| Formula | System | Method | Remark | C 1s core-electron binding energy (CEBE) from the adsorbate-free substrate's vacuum level on a scale anchored to one measured line [eV] |
|---|---|---|---|---|
| α-cristobalite SiO2(101) with 4.9 single silanols per nm² | C atom (in C4H10AlO; bonded to 3 H and C; one of 2 alike) of the adsorbed product of the step O-H* + AlMe2(OiPr) → O-AlMe(OiPr)* + CH4, coverage 0.61 per nm² | HSE06 ΔSCF on r²SCAN+rVV10 geometries | its lab check passed, but had no case like this; the product may have lower forms | 289.89 |